Simulation summary

optPBE-vdW gives the Pt-Rh-Al compound Pt₂RhAl in P4/mmm, no. 123 a heat of formation of -0.61 eV per atom.

LDA predicts that the Nb-Ta compound Nb₂Ta in C2/m, no. 12 (+1.5% [100] uniaxial strain, lateral dimensions fixed) has an average DOS within approximately ±0.2 eV of the Fermi level of 1.409 states/eV per atom, a mean Fermi speed of 4.757 10⁵ m/s, an elastic strain energy of 2.572 meV/atom and a uniaxial stress σ (positive in tension) of 3.811 GPa.

PET-OMAD-S+D3(BJ) (machine-learned potential) predicts that AgIn₃Sb₂Te₂ in P4̄m2, no. 115 has a C44 of 25.04 GPa, a ν (Hill average) of 0.326, a polycrystalline longitudinal elastic wave velocity vl of 3.467 km/s, a polycrystalline transverse sound velocity of 1.762 km/s and a Debye temperature ΘD from the average sound velocity of 184.0 K.

HSE06 predicts that Mg5SSe4 in R3m has a calculated direct band gap of 3.626 eV.